{"formula": "CdSnS₃", "sg": "R32", "xc": "SevenNet-0 (machine-learned potential)", "remark": "without LO-TO splitting", "top zone-centre optical mode [1/cm]": 316}